{"compound": "a-InGaZnO4 obtained at a quenching rate of 3 K ps⁻¹", "system": "O atom (of a hydroxyl; neighbours Zn at 2.02 Å (which has 4 O), In at 2.15 Å (6 O), In at 2.46 Å (6 O); H at 0.969 Å; 0.97 Å from the defect) at interstitial H (charge +1; as a hydroxyl; nearest metals Zn at 2.4 Å, In at 2.6 Å, In at 2.7 Å, In at 2.8 Å and In at 2.8 Å)", "method": "r²SCAN with half a core hole", "remark": "such values missed their lab check; a learned potential made the glass", "chemical shift of the O K absorption edge onset vs. the same atom with the defect absent [eV]": 2.14, "O K-edge absorption centroid shift relative to the same atom without the defect [eV]": 1.67}